With r2SCAN, we obtain for CsZn₄SnSb₂ in P4/mmm a ρ_calc of 5.78 g/cm^3, a signed distance to the hull of all other phases (positive above) of 40 meV atom⁻¹, an E_coh of 2.05 eV atom⁻¹ and a N(EF) of 0.13 per eV per atom.
Calculations on Pb(HCO2)2 in Fmm2 with r2SCAN yield a ρ_calc of 3.65 g/cm^3 and an E_coh of 4.76 eV atom⁻¹.
With r²SCAN+rVV10, we obtain for Tl₃SrCl₅ in Cm a ρ_calc of 5.61 g/cm^3 and an E_coh of 3.47 eV atom⁻¹.
With r2SCAN, we obtain for GdMgOsH6 in F-43m a ρ_calc of 7.37 g/cm^3, a signed distance to the hull of all other phases (positive above) of 85 meV atom⁻¹, an E_coh of 3.51 eV atom⁻¹ and a N(EF) of 0.45 per eV per atom.